{"compound": "Al(CH3CH(CH2)CH3)2(iPr-amd) adsorbed on Al-terminated NiAl(100)", "system": "iPr-amd: N,N'-diisopropylacetamidinate", "method": "rev-vdW-DF2", "Al–N bond distance in the adsorbate [Å]": 2.11}